DFT results

compound  space group  theory  remark  mixing energy relative to SrAg2Te2 and SrCu2Te2 in the I4/mmm structure [meV atom⁻¹]
SrCuAgTe2  I-4m2  revTPSS  doubtful: it includes the strain energy of another functional's geometry  33.83